reaction NH2* + NH* → NH3* + N* on N/Ti-terminated TiN(100) by harmonic transition-state theory on rev-vdW-DF2 (remark: this method missed its lab check on barriers) → log10 of the forward rate constant in s⁻¹ at 200 °C, per site at unit coverages 3.1, log10 of the forward rate constant in s⁻¹ at 300 °C, per site at unit coverages 4.5, log10 of the forward rate constant in s⁻¹ at 400 °C, per site at unit coverages 5.5
amorphous hydrogenated silicon carbide (a-SiC:H) containing 42 at.% hydrogen (Si40C44H60 model), reaction Si-CH3 + H2 → Si-H + CH4 of one molecule with one Si-CH3 bond, single typical site, bond length 1.88 Å, first shell of target Si: 4 C, of leaving C: 3 H and 1 Si, angles to the bond at C: 109°, 112°, 113° by rev-vdW-DF2 on r2SCAN+rVV10 geometries (remark: not checked against measurements; the glass is a bond-switching model) → pre-reaction complex (PRC) formation energy from the free gas molecule and the empty glass host 0.22 eV
*CH2C → *CHC + *H over Ir(111) by RPBE//rev-vdW-DF2 → activation energy from the adsorbed reactant 1.55 eV
Rh (space group Fm-3m), Sc_Rh at the 60° 1/2⟨110⟩ dislocation, Burgers vector b = 1/2⟨110⟩, ξ = ⟨110⟩, glide on (111), linear defect density of 1 per 8.0 Å by GGA-PBEsol (remark: the same calculation in r2SCAN missed its lab check in other metals) → defect–dislocation interaction energy, with attraction counted as positive 0.67 eV
RhSi (space group Pnma), free-standing [010] nanowire (d = 0.58 nm), 6-atom Rh3Si3 repeat unit by r²SCAN (remark: not checked against measurements) → E − E_bulk per atom at 0 K 1.220 eV/atom, surface excess energy based on nominal area at 0 K 2.08 J/m²
Nb_5 supported on single-layer h-BN, non-reacted adsorption configuration by rev-vdW-DF2 (remark: the same calculation in r2SCAN+rVV10 missed its lab check) → energy of the heaped or upright form less the flat-lying form -0.66 eV
AlEt3 adsorbed on α-cristobalite SiO2(101) with 2.4 OSiMe3 and 2.4 OH per nm², molecularly adsorbed at 0.61 per nm² by r2SCAN+rVV10 (remark: distant slab atoms move, so it may depend on the cell's size; one of several forms of this termination) → shortest bond length between an Al atom of the adsorbate and an O atom of the surface 2.00 Å, largest adsorption-induced change in Al-C bond length 0.020 Å
an isolated pair of neutral O and Se atoms, lowest electronic state found, head-on collision, by centre-of-mass energy by scalar-relativistic CCSD(T) (remark: not checked against measurements) → closest-approach distance at 1 eV 1.291 Å, closest-approach distance at 3 eV 1.251 Å, closest-approach distance at 10 eV 1.158 Å, closest-approach distance at 30 eV 1.021 Å, closest-approach distance at 100 eV 0.825 Å, closest-approach distance at 300 eV 0.613 Å
OsLaGe3 (space group I4mm), r²SCAN geometry by r²SCAN → vF (Fermi-surface average) 5.65 ×10⁵ m/s
AlTa2C (space group P63/mmc), ruthenium diffusing by the vacancy mechanism, replacing aluminum, with an aluminum-site vacancy as its partner by PBEsol on r2SCAN geometries (remark: the same calculation in r2SCAN missed its lab check) → extrinsic diffusion activation energy (fixed vacancy concentration) 0.98 eV
gaseous SiH3Cl, name: chlorosilane by ωB97M-V//ωB97X-D3(BJ) (remark: the ion is at best metastable) → Si 3p character of the excess-electron orbital in the relaxed anion 53 %, Cl 3p character of the excess-electron orbital in the relaxed anion 19 %, Si 3s character of the excess-electron orbital in the relaxed anion 14 %, H 1s character of the excess-electron orbital in the relaxed anion 9 %, RMS orbital radius of the additional electron in the relaxed negative ion 2.0 Å
clean Ru(0001), reaction Ta(NMe2)5 → C10H29N5Ta* + H* (by C-H scission; Ta(NMe2)5 = pentakis(dimethylamido)tantalum) at a full inhibitor layer of acetylacetone (enol) (bound by Hacac → C5H7O2* + ½ H2; 2.5 per nm²), less one molecule per cell,, at a gas pressure of 10 Pa, in a 1.57 nm² simulation cell by transition-state theory on r2SCAN+rVV10 (remark: not checked against measurements; a product has no bond to the surface, and might desorb; assumes that the H is carried off; with estimated vibrations) → log10 of the net turnover frequency in s⁻¹ at 150 °C, neglecting competing reactions 0.0, log10 of the net turnover frequency in s⁻¹ at 250 °C, neglecting competing reactions -1.2, log10 of the net turnover frequency in s⁻¹ at 350 °C, neglecting competing reactions -2.0
a-WO3 with 4.1 OH/nm² (W native oxide model), reaction RuCpEt(CO)2 → Ru(C5H5)(CO)2* + Et* (RuCpEt(CO)2 = dicarbonyl(cyclopentadienyl)(ethyl)ruthenium), lateral cell area: 1.46 nm² by rev-vdW-DF2//r2SCAN+rVV10 (remark: r2SCAN+rVV10 missed its lab check on barriers; from a constrained structure, not a true saddle; one patch of a glass that a learned potential made) → ETS − EIS, with the adsorbed state as initial state (IS) 0.86 eV, energy of the transition state with respect to the separated reactants 0.20 eV
the reactant complex of the gas-phase reaction MoOF4 + Si(NH2)(OSiH3)3 → MoO(NHSi(OSiH3)3)F3 + HF, singlet; second reactant: a molecular model of an amino group on oxide; surface modeled: silicon oxynitride by ωB97X-D3(BJ) → length of the Mo–F bond that is cleaved in the reaction 1.85 Å, Mayer bond order for the molybdenum–fluorine bond that undergoes cleavage in the reaction 0.91, length of the H–N bond that is cleaved in the reaction 1.02 Å, Mayer bond order for the hydrogen–nitrogen bond that undergoes cleavage in the reaction 0.91, r(Mo–N) for the bond made in the reaction 2.41 Å, Mayer bond index of the Mo-N bond that the reaction creates 0.40
fragmentation of surface-bound AlCp(N(CH3)2)2 into Al(N(CH3)2)2 and cyclopentadienyl adsorbates on the aluminum/scandium-terminated (111) facet of Al3Sc by rev-vdW-DF2 (remark: this method puts whole depositions too far uphill) → surface reaction energy ΔE, each adsorbate in its own cell -0.87 eV
clean Si-Co-Si trilayer-terminated CoSi2(111), Co atom (in C4CoO4; bonded to 4 C, and to Si of the surface; Co-C 1.76 to 1.83 Å, Co-surface Si 2.46 Å) of reacted Co2(CO)8 (split into 2 × C4CoO4 (on Co and Si)), at a coverage of 0.91/nm² by PBEsol ΔSCF on r2SCAN+rVV10 geometries (remark: its lab check passed, but had no case like this; its calibration, in a metal, may not carry over; other products may be lower; less sure for a transition metal in a compound) → Co 2p3/2 core-level binding energy relative to EF (calibrated against one experimental peak) 780.23 eV
hexagonal La2O3 (space group P-3m1), vacancy-mediated titanium diffusion on the lanthanum sublattice, path: the lowest for long-range travel within one plane, charge -2 by GGA-PBEsol (remark: not checked against measurements) → diffusion barrier 2.01 eV, pressure derivative of the migration barrier, dE_m/dP 15.1 Å3, rate of change of the diffusion barrier with equibiaxial tensile strain in the (001) plane -127 meV/%, (∂Em/∂ε)_min over orientations, uniaxial stress along [100], tension positive -110 meV/%, highest change in migration barrier per unit tensile strain over all orientations, uniaxial stress along [100] 123 meV/%
otherwise hydrogen-terminated Ge(110) surface, band of the rock of SiH3 bonded to Ge (2 modes per cell) at the reacting site after the step SiH4(g) → SiH3* + H* (at two bonded surface atoms (bare Ge and bare Ge)), lateral cell size 1.4 nm² by GGA-PBEsol (remark: the product may have lower forms) → intensity-weighted average harmonic wavenumber 471 cm⁻¹
P21/c HfO2 with 3.12% of the cations replaced by Ba, charge-balanced by O vacancies at 1.56% site concentration, fully relaxed, single Hf31BaO63 SQS by r²SCAN (remark: not checked against measurements) → one third of the trace of the optical dielectric tensor 4.53
clean amorphous Al2O3, surface O atom (bonded to H and 2 Al; level with the adsorbate-free surface's top heavy atom) beside reacted H2S (split into SH (on Al) and H (on O)), at a coverage of 0.90/nm² by r2SCAN on r2SCAN+rVV10 geometries (remark: one small patch, and a learned potential made the glass; other products may be lower) → net Bader charge of the oxygen atom in the ground state -1.49 e, QTAIM charge of O in the presence of the core hole, including the hole's charge -0.89 e
substitutional Bi on the S site in freestanding 1T-SnS2 monolayer by r2SCAN+rVV10 (remark: such values missed their lab check) → (1+/0) defect level above the top of the valence band 1.14 eV, (1+/0) defect level below the bottom of the conduction band 0.81 eV, charge-state transition energy E(+1/0) on the absolute vacuum scale -5.97 eV, (0/1−) defect level above the top of the valence band 1.41 eV, (0/1−) defect level below the bottom of the conduction band 0.55 eV, charge-state transition energy E(0/-1) on the absolute vacuum scale -5.71 eV
gas-phase dissociative electron attachment e⁻ + TeMe(NCO) → Te(NCO) + CH3⁻ by B2GP-PLYP-D3(BJ)//ωB97X-D3(BJ) (remark: not checked against measurements) → thermodynamic threshold energy at 0 K 2.23 eV
the aqueous cleavage of the Si-N bond of SiF3-NHSiH3 (a cluster model of silicon nitride) by water (helped by F⁻), 3 further explicit waters, etchant at 1 mol/L, associative path by ωB97M-V/SMD//B3LYP-D4 (remark: this method missed its lab check) → Eel(INT3, adduct) − Eel(separated reactants) -134.4 kJ mol⁻¹, ΔE_elec of TS4 (Si–F cleavage) vs. separated reactants -58.9 kJ mol⁻¹, electronic energy of INT4 (adduct) relative to the separated reactants -85.5 kJ mol⁻¹, electronic energy of the fifth transition state relative to the separated reactants (Si-O forms) -72.1 kJ/mol, electronic energy of adduct intermediate I5 measured from the separated-reactant limit -96.2 kJ mol⁻¹, electronic energy of the sixth transition state relative to the separated reactants (Si-N breaks and H transfer) -75.2 kJ/mol
amorphous HfO2 with 6.7 F per nm², reaction Hf* + 4 F* + 4 Sn(acac)2(g) → Hf vacancy + Hf(acac)4(g) + 4 SnF(acac)(g) at a top Hf atom (originally bonded to 5 F and 1 O), 1.19 nm² cell by HSE06-D3(BJ)//r2SCAN+rVV10 (remark: r2SCAN+rVV10 missed its lab check on which materials etch; one patch of a glass that a learned potential made; the surface is metastable, as it has a lower form) → ΔE_overall per atom removed 3.12 eV
gas-phase reaction AlH2Br → AlH + HBr by CCSD(T)//PBE0-D3(BJ) (remark: not checked against measurements) → ΔH‡ (298 K), one step 281.7 kJ mol⁻¹
Si-terminated C49-TiSi2(021) (unit cell with a < c < b) with an adsorbed layer of SiF, simulation cell of 1.36 nm² in the surface plane by optB88-vdW//rev-vdW-DF2 (remark: not checked against measurements) → Ē_f per adsorbate (θ = 0.7 nm⁻², zero of energy: HF(g), SiH4(g), H2(g)) -1.68 eV, Ē_f per adsorbate (θ = 2.2 nm⁻², zero of energy: HF(g), SiH4(g), H2(g)) -1.63 eV, Ē_f per adsorbate (θ = 3.7 nm⁻², zero of energy: HF(g), SiH4(g), H2(g)) -1.49 eV, Ē_f per adsorbate (θ = 11.1 nm⁻², zero of energy: HF(g), SiH4(g), H2(g)) -1.24 eV
dissociation of adsorbed CH3CH(CH3)O into CH3CHCH3* and O* on Al-terminated Al3Ti(110) by rev-vdW-DF2 (remark: the barrier may be too low, as DFT didn't follow the whole path) → stretched C-O bond length in the TS geometry (bond breaking) 2.17 Å, TS imaginary mode frequency with a frozen slab (absolute value) 197 cm⁻¹, net atomic Bader charges summed over the adsorbate in the transition state -1.34 e, zero-point energy correction to the forward activation energy -0.13 eV
Mo2N (space group I41/amd) by TASK (remark: not checked against measurements; the lattice has imaginary phonons at 295 K in one or more functionals) → Fermi surface area (both spin channels included) 37.0 Å⁻², vF (Fermi-surface average) 4.87 ×10⁵ m/s, g(EF), electronic density of states per atom at the Fermi level 0.626 states/(eV atom)
a-InZnO (In:Zn = 1:5), Zn atom (bonded to 4 O at 1.91 to 2.14 Å), pristine structure from quench run 1 by HSE06 on r2SCAN geometries (remark: such values missed their lab check; a learned potential made the glass) → ⁶⁷Zn NQCC (C_Q) 24.5 MHz
amorphous phase of In-Ga-Zn-O with 3:1:2 cation stoichiometry, In atom (bonded to 6 O; 3.97 Å from the defect) at an O vacancy holding one H (charge -1; as H on metal; the missing O was bonded to 3 In and 1 Zn; nearest metals In at 1.7 Å, In at 2.1 Å, In at 2.5 Å, In at 2.7 Å and Zn at 3.7 Å) by HSE06 on r2SCAN geometries (remark: such values missed their lab check, which had only other elements; a learned potential made the glass; it may ionize in a larger cell; metals trap two of the electrons, and in HSE06 such forms are almost never as stable as charge +1) → ¹¹⁵In quadrupole coupling C_Q (eQV_zz/h) -278 MHz
OH-terminated wz-CoO(0001), 5.7 bridge-bonded OH per nm², a model for cobalt's native oxide, reaction MoCl5 → MoCl4* + Cl* at a full inhibitor layer of acetylacetone (enol) (bound by Hacac + OH* → C5H7O2* + H2O; 2.8 per nm²), lateral cell area: 1.40 nm² by rev-vdW-DF2//r2SCAN+rVV10 (remark: not checked against measurements; a higher saddle may lie on the way; from a constrained structure, not a true saddle; its electronic state is in doubt; this method nearly closes the oxide's gap) → energy of the transition state with respect to the separated reactants -2.02 eV, ETS − EIS, with the adsorbed state as initial state (IS) 1.02 eV, shift of the transition-state energy by the inhibitor, inhibited less uninhibited surface, each at its best site 1.71 eV
amorphous In-Ga-Zn oxide (In:Ga:Zn = 3:1:1), O atom (bonded to 1 In and 3 Zn at 1.92 to 2.15 Å), defect-free, quenched sample 1 by r2SCAN with semicore states (remark: such values missed their lab check; a learned potential made the glass) → ¹⁷O C_Q -3.44 MHz